Calculated properties

1. BeNaSb [P63/mmc], -0.8% biaxial strain in the (0001) plane: HSE06@PBE calculated band gap 1.42 eV
2. Al2Ga3InP6 [P-4m2], -2% biaxial strain in the (110) plane: PBE0@PBE calculated band gap 2.55 eV
3. 2H-WSe2 [P63/mmc], at 3 GPa: LDA (VWN) calculated band gap 0.67 eV; vs experimental value: WSe2 (P63/mmc) at ambient pressure: band gap 1.16 eV (single crystal, indirect, photocurrent spectroscopy)
4. AgCuIn2Se2S2 [P-4]: r2SCAN meta-GGA calculated band gap 0.19 eV
5. Cd3CTe [Pmmm]: revTPSS calculated band gap 0.00 eV
6. GaB2N2P [P3m1]: GW (G₀W₀@PBE) calculated band gap 1.52 eV
7. ScGaN2 [P3m1]: GW (G₀W₀@PBE) calculated band gap 3.09 eV
8. In2Zn2CdO6 [R3m], -1.6% biaxial strain in the (11-20) plane: GGA-PBE calculated band gap 0.44 eV
9. AlCuSiSe4 [I-4]: B3LYP calculated band gap 3.15 eV
10. ZnCdS2 [P3m1]: B3PW91 calculated band gap 2.68 eV
11. Al5BN6 [P3m1]: GGA-PBEsol calculated band gap 4.13 eV
12. AlIn2N2As [Pm]: r2SCAN meta-GGA calculated band gap 0.00 eV
13. VSSe [P63mc], on the lattice of MoSSe: GGA-PBEsol calculated band gap 0.00 eV
14. Na2NiO2 [P-3m1]: vdW-DF-cx calculated band gap 0.00 eV
15. SnTl2Te3 [C2/m], +1.2% biaxial strain in the (001) plane: rev-vdW-DF2 (remark: doubtful: the gap is so narrow that the bands may be crossed or inverted) calculated band gap 0.04 eV
16. In2Ga6Se5S3 [P3m1], +1.6% uniaxial strain along [11-20]: HSE06@PBE calculated band gap 1.33 eV